Calculations on the reaction CH2CH(CH3)2* → H* + CH2C(CH3)2(g) (β-hydride elimination; the group's β H atom goes to a surface Ge atom that is two bonds from its site) at the two atoms of one dimer (Ge-CH2CH(CH3)2 and Ge-H) on Ge(001)-(2×1) with no spectator adsorbates around the reaction site (2.56 nm² slab cell) with r²SCAN+rVV10 yield a H-Ge distance at the transition state (a bond that the reaction forms) of 1.61 Å, a C-H distance at the transition state (a bond that the reaction breaks) of 1.93 Å, a Ge-C distance at the transition state (a bond that the reaction breaks, shorter of two) of 2.16 Å, a Ge-C distance at the transition state (a bond that the reaction breaks, longer of two) of 3.14 Å and a lower bound on the transition state's imaginary frequency of 450 cm-1.